{"compound": "Cs2FeInF6", "space_group": "Fm-3m", "method": "r2SCAN+U", "volume per atom [Å3/atom]": 19.3}
{"compound": "TaRuOs", "space_group": "No. 62", "method": "DFT-PBE", "E_form [eV atom⁻¹]": -0.21}
{"compound": "MnFeCo₄AlSi", "space_group": "No. 123", "method": "DFT-r2SCAN", "largest atomic magnetic moment [Bohr magnetons]": 3.07, "Js [T]": 1.31, "magnitude of the spin polarisation P at the Fermi energy [%]": 99, "energy of the lowest non-ferromagnetic order relative to the ferromagnetic state [meV per magnetic atom]": 108}
{"compound": "MoSeBr₃", "space_group": "No. 12", "method": "r2SCAN+rVV10", "E_form [eV atom⁻¹]": -0.60}
{"compound": "NaCl-type AgF", "method": "PBE0", "E_form [eV atom⁻¹]": -1.07, "measured": "formation enthalpy -204.6 kJ/mol (rock salt (B1), 298.15 K)"}
{"compound": "La₃TiBi₅", "space_group": "No. 193", "method": "DFT-r2SCAN", "density [g/cm3]": 9.26, "energy relative to the most stable decomposition products [meV atom⁻¹]": -12, "cohesive energy per atom [eV atom⁻¹]": 4.04, "total density of states (TDOS) at EF [per eV per atom]": 0.33}
{"compound": "Rh2O3(II)-type In₂O₃", "method": "r2SCAN+rVV10", "G [GPa]": 76, "Young's modulus [GPa]": 201, "measured": "In2O3 (phase not stated): Young's modulus 160.03 GPa (film, 298 K, crystallised by plasma bombardment at -800 V bias, on glass, 30 nm indentation depth, nanoindentation)"}
{"compound": "CsGeCl₃", "space_group": "No. 19", "method": "r2SCAN+rVV10", "magnetic moment per atom [μB per atom]": 0.00}
{"compound": "ZnMo₆S₈", "space_group": "No. 1", "method": "DFT-r2SCAN", "volume per atom [Å3/atom]": 18.4}
{"compound": "CaV₂As₂", "space_group": "No. 139", "method": "DFT-r2SCAN", "density [g/cm3]": 5.26, "energy relative to the most stable decomposition products [meV atom⁻¹]": 82, "cohesive energy per atom [eV atom⁻¹]": 4.22, "total density of states (TDOS) at EF [per eV per atom]": 0.54}
{"compound": "Co4Pt", "space_group": "Pnma", "method": "DFT-PBE", "magnetic moment per atom [μB per atom]": 1.46}
{"compound": "Sc₂FeRh₅B₂", "space_group": "No. 127", "method": "DFT-PBE", "density [g/cm3]": 8.52, "energy relative to the most stable decomposition products [meV atom⁻¹]": -7, "cohesive energy per atom [eV atom⁻¹]": 6.15, "total density of states (TDOS) at EF [per eV per atom]": 0.46}
{"compound": "K₂Mn₂VS₄", "space_group": "No. 72", "method": "r2SCAN+rVV10", "density [g/cm3]": 3.03, "cohesive energy per atom [eV atom⁻¹]": 4.13}
{"compound": "Tl3Mg2F7", "space_group": "Cmmm", "method": "DFT-r2SCAN", "volume per atom [Å3/atom]": 15.4}
{"compound": "Cs₃AuSn₄", "space_group": "No. 59", "method": "DFT-PBE", "density [g/cm3]": 4.92, "energy relative to the most stable decomposition products [meV atom⁻¹]": -63, "cohesive energy per atom [eV atom⁻¹]": 2.60}
{"compound": "TaOF₃", "space_group": "No. 217", "method": "r2SCAN+D4", "magnetic moment per atom [μB per atom]": 0.00}
{"compound": "RbYO₂", "space_group": "No. 166", "method": "DFT-r2SCAN", "ε_elec from r2SCAN": 3.44}
{"compound": "CuRh2O4", "space_group": "I41/amd", "method": "DFT-HSE06", "computed band gap [eV]": 1.51}
{"compound": "NaCuSe", "space_group": "No. 194", "system": "gap: HSE06, wavelength: 808, thickness: 500", "method": "r2SCAN with independent particles and HSE06's gap, where absorption reaches 1 per μm", "photon energy at which the absorption coefficient reaches 1 μm⁻¹ [eV]": 1.15}
{"compound": "Rb₂AgIrF₆", "space_group": "No. 225", "method": "HSE06 under pressure (with PBEsol's cells and pressures)", "volume deformation potential aV of the smallest direct HSE06 gap [eV]": -3.02}
{"compound": "Mn₂OSe", "space_group": "No. 115", "method": "r2SCAN+rVV10", "volume per atom [Å3/atom]": 16.9}
{"compound": "Na₂SiSe₃", "space_group": "No. 2", "method": "DFT-r2SCAN", "density [g/cm3]": 2.83, "energy relative to the most stable decomposition products [meV atom⁻¹]": 70, "cohesive energy per atom [eV atom⁻¹]": 3.35}
{"compound": "NSF", "space_group": "No. 1", "method": "r2SCAN+D4", "computed band gap [eV]": 2.75}
{"compound": "wurtzite AlAs", "space_group": "No. 186", "method": "HSEsol", "computed minimum vertical gap between the valence and conduction bands [eV]": 2.50, "density [g/cm3]": 3.75, "energy relative to the most stable decomposition products [meV atom⁻¹]": 5, "measured": "AlAs (F-43m): smallest direct gap 3.02 eV (300 K), density 3.79 g/cm³ (298 K)"}